DFT results

With r2SCAN, we obtain for Lu₂YK₃Te₆ in C2/m, #12 a calculated density of 5.245 g/cm^3, a mean NN distance of 3.168 angstrom, a unit-cell edge length a of 7.692 angstrom, a b-axis lattice constant of 13.32 angstrom, a c of 8.559 angstrom and a lattice angle β of the conventional cell of 107.4 °.

With LDA, we obtain for AgYNa₂Br₆ in R3, #146 a theoretical energy band gap of 3.0 eV.

With PBEsol, we obtain for ScAuS₂ in R3̄m, #166 a total (electronic + ionic) dielectric constant of 14.

With r²SCAN+rVV10, we obtain for GaLa₂Te in P4/mmm, #123 a volume per atom of 32 Å3/atom.

With PBEsol, we obtain for Y₄SiSeS₂ in P2/m, #10 a volume per atom of 22 Å3/atom.

With SCAN+rVV10, we obtain for TiSiC₂ in P4̄m2, #115 a volume per atom of 12 Å3/atom.

Calculations on AlRuHf₄ in I422, #97 with HSE06 yield a near-Fermi-level density of states (DOS, window half-width ≈ 0.2 eV) of 0.732 states/eV per atom.

Calculations on bismuth indate (BiInO₃) in Cm, #8 with LDA yield an E_f of -1.5 eV per atom.

With r2SCAN, we obtain for GaY₄As₅ in Imm2, #44 (remark: without LO-TO splitting) a maximum zone-center phonon frequency (no LO-TO splitting) of 231 cm-1.

With HSE06, we obtain for Cd₃STe₂ in Imm2, #44 a unit-cell edge length a of 4.478 angstrom, a b-axis lattice constant of 13.47 angstrom, a c of 6.313 angstrom, a calculated density of 5.448 g/cm^3, a mean NN distance of 2.651 angstrom and a shortest bond length from Te to its first coordination sphere of 2.819 angstrom.

With WC, we obtain for Ag2RhCu in P4mm (on the lattice of Ir2RhCu) a near-Fermi-level density of states (DOS, window half-width ≈ 0.2 eV) of 0.929 states/eV per atom and a mean Fermi speed of 3.260 10⁵ m/s.

With MACE-MPA-0 (machine-learned potential), we obtain for In₂Mg₆N in P4/mmm, #123 an E_f of -0.2 eV per atom.

Calculations on BiSb₃S₆ in Cm, #8 (at 0.5 GPa) with rVV10 yield a lowest ω_opt(Γ) (< 0 if imaginary) of 48.13 cm-1.

With r2SCAN, we obtain for orthorhombic barium disilicide ((010) biaxial strain, ε_∥ = +1.6%, ε_⊥ = 0) a mean NN distance of 2.747 angstrom, a shortest bond length from Si to its first coordination sphere of 2.394 angstrom and a first-shell Si bond distance (max.) of 2.416 angstrom.

With HSE06, we obtain for Bi₂CsF₇ in Cmmm, #65 a theoretical minimum direct band gap of 4.917 eV.

With HSE06, we obtain for Li2NaInCl6 in R3 (-2.4% biaxial strain in the (10-10) plane) a volume per atom of 22 Å3/atom.